DFT results

## La3ScIn4 (space group P4/mmm)
r2SCAN results
volume-normalized absorption cross section of a small nanosphere in water (400–700 nm): 18 μm²/μm³
volume-normalized absorption cross section of a small nanosphere in water (700–1350 nm): 4.8 μm²/μm³

## Li2CdGe (space group Fm-3m)
r2SCAN results
volume-normalized absorption cross section of a small nanosphere in water (400–700 nm): 7.5 μm²/μm³
volume-normalized absorption cross section of a small nanosphere in water (700–1350 nm): 7.0 μm²/μm³

## La2Pd2Al (space group P4/mbm)
r2SCAN results
volume-normalized absorption cross section of a small nanosphere in water (400–700 nm): 20 μm²/μm³
volume-normalized absorption cross section of a small nanosphere in water (700–1350 nm): 6.2 μm²/μm³

## Ba2Cu3P4 (space group Ibam)
r2SCAN results
volume-normalized absorption cross section of a small nanosphere in water (400–700 nm): 10 μm²/μm³
volume-normalized absorption cross section of a small nanosphere in water (700–1350 nm): 4.8 μm²/μm³

## CaPd5Sb2 (space group Immm)
r2SCAN results
volume-normalized absorption cross section of a small nanosphere in water (400–700 nm): 25 μm²/μm³
volume-normalized absorption cross section of a small nanosphere in water (700–1350 nm): 6.4 μm²/μm³

## CaMgIn (space group P-62m)
r2SCAN results
volume-normalized absorption cross section of a small nanosphere in water (400–700 nm): 18 μm²/μm³
volume-normalized absorption cross section of a small nanosphere in water (700–1350 nm): 3.2 μm²/μm³

## Rh6AuIn5 (space group Cmmm)
r2SCAN results
volume-normalized absorption cross section of a small nanosphere in water (400–700 nm): 19 μm²/μm³
volume-normalized absorption cross section of a small nanosphere in water (700–1350 nm): 5.5 μm²/μm³

## La4Ge3 (space group I-43d)
r2SCAN results
volume-normalized absorption cross section of a small nanosphere in water (400–700 nm): 14 μm²/μm³
volume-normalized absorption cross section of a small nanosphere in water (700–1350 nm): 5.4 μm²/μm³

## Sc3Ni2Ga (space group P4/mmm)
r2SCAN results
volume-normalized absorption cross section of a small nanosphere in water (400–700 nm): 16 μm²/μm³
volume-normalized absorption cross section of a small nanosphere in water (700–1350 nm): 9.1 μm²/μm³

## Y4CO3 (space group P2/c)
r2SCAN results
volume-normalized absorption cross section of a small nanosphere in water (400–700 nm): 44 μm²/μm³
volume-normalized absorption cross section of a small nanosphere in water (700–1350 nm): 7.5 μm²/μm³

## LaRhIrGe2 (space group P4/nmm)
r2SCAN results
volume-normalized absorption cross section of a small nanosphere in water (400–700 nm): 19 μm²/μm³
volume-normalized absorption cross section of a small nanosphere in water (700–1350 nm): 5.3 μm²/μm³

## Y3NiGa10 (space group Pmmm)
r2SCAN results
volume-normalized absorption cross section of a small nanosphere in water (400–700 nm): 11 μm²/μm³
volume-normalized absorption cross section of a small nanosphere in water (700–1350 nm): 4.2 μm²/μm³